Crystal & Symmetry & Case & Method & Remark & Result \\
\hline
Y$_2$TaPt$_4$Ge$_3$ & C222 & indium-on-germanium substitution (5-fold site), substituted fraction x = 1/9 & HSE06 & - & substitution energy E$_{sub}$ 1.06 eV \\
Y4Zr3O12 & P-1 & - & r2SCAN-L & doubtful: it includes the strain energy of another functional's geometry & formation energy from the elements -3.76 eV atom⁻¹ \\